Computed values

HSE06 gives H₆LiNa₂Rh (Fm3̄m) a lattice constant a of 7.207 Å, a density of 2.872 g/cm³, a mean distance to the nearest neighbour of 1.863 Å and a shortest distance between two atoms of 1.653 Å.

HSE06 predicts that Ga on the Ge site in As₄Be₂GeSn (I4̄) (sublattice concentration 1/4) has a theoretical widest gap near the Fermi level of 1.204 eV and a theoretical gap between filled and empty levels of 0.000 eV.